Simulation summary

F⁻ attack on the Si-Si bond of SiH3-SiH3 in aqueous solution (silicon cluster model), 1 additional explicit water molecule(s), etchant 1 mol/L, associative pathway / ωB97M-V/SMD//B3LYP-D4 (remark: this method missed its lab check; with so few waters the separated reactants lie too high, so the etchant seems too reactive) / electronic energy of the product complex relative to the isolated reactants: -108.4 kJ/mol